Calculated properties

## rhombohedral LAO, Sb at the Al position (SbAl), most stable geometry for each charge state
DD-r2SCAN results
remark: rough, as the host's stress is far from linear; not checked against measurements
lowest principal value of the force dipole tensor at defect charge q = +2, Fermi level at the top of the valence band (positive when it dilates the crystal): 14.1 eV
elastic dipole P_mid (intermediate eigenvalue, positive for outward expansion of the crystal), charge +2, EF = VBM: 15.3 eV
most positive principal value of the elastic dipole tensor for charge state +2, Fermi level pinned at the VBM (positive for an expansive defect): 15.3 eV

## m-hafnia, F at the O position neighboring S at the O position (FO–SO), most stable geometry for each charge state
hybrid DFT (HSE06) results
remark: the pair may not be bound; not checked against measurements
lowest principal value of the force dipole tensor at defect charge q = +3, Fermi level at the top of the valence band (positive when it dilates the crystal): 6.1 eV
elastic dipole P_mid (intermediate eigenvalue, positive for outward expansion of the crystal), charge +3, EF = VBM: 14.8 eV
most positive principal value of the elastic dipole tensor for charge state +3, Fermi level pinned at the VBM (positive for an expansive defect): 21.3 eV

## corundum (aluminum oxide), C at the O position neighboring Ge at the Al position (CO–GeAl), most stable geometry for each charge state
DFT (r2SCAN) results
remark: not checked against measurements
lowest principal value of the force dipole tensor at defect charge q = -1, Fermi level at the top of the valence band (positive when it dilates the crystal): 7.2 eV
elastic dipole P_mid (intermediate eigenvalue, positive for outward expansion of the crystal), charge -1, EF = VBM: 17.0 eV
most positive principal value of the elastic dipole tensor for charge state -1, Fermi level pinned at the VBM (positive for an expansive defect): 20.2 eV

## beta-silicon nitride, Hf at the Si position neighboring a Si-on-N antisite (HfSi–SiN), most stable geometry for each charge state
DFT (r2SCAN) results
remark: the supercell may bias an open shell's anisotropy; not checked against measurements
lowest principal elastic dipole moment at charge 0 (positive sign: defect expands the lattice): 14.9 eV
middle principal value of the elastic dipole tensor Pij at q = 0 (positive = expands the crystal): 18.1 eV
P1 in the 0 charge state (elastic dipole principal values ordered P1 ≥ P2 ≥ P3, positive for dilatation of the crystal): 35.2 eV

## beta-Ga2O3 (C2/m), Be on Ga's site next to interstitial Li, in its lowest form at each charge
HSEsol results
remark: not checked against measurements
lowest principal elastic dipole moment at charge 0 (positive sign: defect expands the lattice): -7.4 eV
middle principal value of the elastic dipole tensor Pij at q = 0 (positive = expands the crystal): -1.1 eV
P1 in the 0 charge state (elastic dipole principal values ordered P1 ≥ P2 ≥ P3, positive for dilatation of the crystal): 9.0 eV

## 4H-SiC (P63mc), Be on Si's site next to Ga on Si's site, in its lowest form at each charge
DD-r2SCAN results
remark: the spin is unsure; not checked against measurements
lowest principal value of the force dipole tensor at defect charge q = -1, Fermi level at the top of the valence band (positive when it dilates the crystal): -4.0 eV
elastic dipole P_mid (intermediate eigenvalue, positive for outward expansion of the crystal), charge -1, EF = VBM: 8.9 eV
most positive principal value of the elastic dipole tensor for charge state -1, Fermi level pinned at the VBM (positive for an expansive defect): 13.2 eV

## wurtzite AlN (P63mc), Ga on Al's site next to Hf on Al's site, in its lowest form at each charge
hybrid DFT (HSE06) results
remark: not checked against measurements
lowest principal value of the force dipole tensor at defect charge q = -1, Fermi level at the top of the valence band (positive when it dilates the crystal): 11.9 eV
elastic dipole P_mid (intermediate eigenvalue, positive for outward expansion of the crystal), charge -1, EF = VBM: 26.3 eV
most positive principal value of the elastic dipole tensor for charge state -1, Fermi level pinned at the VBM (positive for an expansive defect): 28.0 eV

## monoclinic zirconium dioxide (P2_1/c), C at the O position neighboring Cl at the O position (CO–ClO), most stable geometry for each charge state
DFT (r2SCAN) results
remark: not checked against measurements
lowest principal value of the force dipole tensor at defect charge q = -1, Fermi level at the top of the valence band (positive when it dilates the crystal): 10.2 eV
elastic dipole P_mid (intermediate eigenvalue, positive for outward expansion of the crystal), charge -1, EF = VBM: 25.5 eV
most positive principal value of the elastic dipole tensor for charge state -1, Fermi level pinned at the VBM (positive for an expansive defect): 32.4 eV

## wurtzite ZnO (P63mc), Na on Zn's site next to Na on Zn's site, in its lowest form at each charge
hybrid DFT (HSE06) results
remark: the pair may not be bound; not checked against measurements
lowest principal value of the force dipole tensor at defect charge q = -2, Fermi level at the top of the valence band (positive when it dilates the crystal): 8.5 eV
elastic dipole P_mid (intermediate eigenvalue, positive for outward expansion of the crystal), charge -2, EF = VBM: 10.1 eV
most positive principal value of the elastic dipole tensor for charge state -2, Fermi level pinned at the VBM (positive for an expansive defect): 10.2 eV

## low quartz (silicon dioxide), N at the O position neighboring S at the O position (NO–SO), most stable geometry for each charge state
hybrid DFT (HSE06) results
remark: the supercell may bias an open shell's anisotropy; not checked against measurements
lowest principal elastic dipole moment at charge 0 (positive sign: defect expands the lattice): 0.7 eV
middle principal value of the elastic dipole tensor Pij at q = 0 (positive = expands the crystal): 3.0 eV
P1 in the 0 charge state (elastic dipole principal values ordered P1 ≥ P2 ≥ P3, positive for dilatation of the crystal): 8.0 eV

## diamond cubic Si (Fd-3m), Zn on Si's site next to Zn on Si's site, in its lowest form at each charge
hybrid DFT (HSE06) results
lowest principal value of the force dipole tensor at defect charge q = -1, Fermi level at the top of the valence band (positive when it dilates the crystal): -3.5 eV
elastic dipole P_mid (intermediate eigenvalue, positive for outward expansion of the crystal), charge -1, EF = VBM: 4.8 eV
most positive principal value of the elastic dipole tensor for charge state -1, Fermi level pinned at the VBM (positive for an expansive defect): 11.6 eV

## zircon-type hafnium orthosilicate, Y at the Hf position neighboring Y at the Hf position (YHf–YHf), most stable geometry for each charge state
hybrid DFT (HSE06) results
remark: the supercell may bias an open shell's anisotropy; not checked against measurements
lowest principal value of the force dipole tensor at defect charge q = -1, Fermi level at the top of the valence band (positive when it dilates the crystal): 24.9 eV
elastic dipole P_mid (intermediate eigenvalue, positive for outward expansion of the crystal), charge -1, EF = VBM: 26.7 eV
most positive principal value of the elastic dipole tensor for charge state -1, Fermi level pinned at the VBM (positive for an expansive defect): 28.3 eV

## cubic scandia (Ia-3), K at an interstitial site (K_i), in the lowest-energy configuration along its migration path
hybrid DFT (HSE06) results
remark: a rival form or path lies close; not checked against measurements
lowest principal value of the force dipole tensor at defect charge q = +1, Fermi level at the top of the valence band (positive when it dilates the crystal): 18.8 eV
elastic dipole P_mid (intermediate eigenvalue, positive for outward expansion of the crystal), charge +1, EF = VBM: 18.8 eV
most positive principal value of the elastic dipole tensor for charge state +1, Fermi level pinned at the VBM (positive for an expansive defect): 19.4 eV

## wurtzite BeO (P63mc), interstitial F, in the lowest form on its migration path
DFT-PBEsol results
remark: a rival form or path lies close; not checked against measurements
lowest principal value of the force dipole tensor at defect charge q = +1, Fermi level at the top of the valence band (positive when it dilates the crystal): 10.3 eV
elastic dipole P_mid (intermediate eigenvalue, positive for outward expansion of the crystal), charge +1, EF = VBM: 14.8 eV
most positive principal value of the elastic dipole tensor for charge state +1, Fermi level pinned at the VBM (positive for an expansive defect): 26.4 eV

## ZrSiO4 (I41/amd), interstitial N, in the lowest form on its migration path
DFT-PBEsol results
remark: a rival form or path lies close; not checked against measurements
lowest principal value of the force dipole tensor at defect charge q = -3, Fermi level at the top of the valence band (positive when it dilates the crystal): 4.1 eV
elastic dipole P_mid (intermediate eigenvalue, positive for outward expansion of the crystal), charge -3, EF = VBM: 6.0 eV
most positive principal value of the elastic dipole tensor for charge state -3, Fermi level pinned at the VBM (positive for an expansive defect): 17.1 eV

## wurtzite GaN (P63mc), B on Ga's site next to Mn on Ga's site, in its lowest form at each charge
hybrid DFT (HSE06) results
remark: not checked against measurements
lowest principal elastic dipole moment at charge 0 (positive sign: defect expands the lattice): -20.0 eV
middle principal value of the elastic dipole tensor Pij at q = 0 (positive = expands the crystal): -14.6 eV
P1 in the 0 charge state (elastic dipole principal values ordered P1 ≥ P2 ≥ P3, positive for dilatation of the crystal): -11.5 eV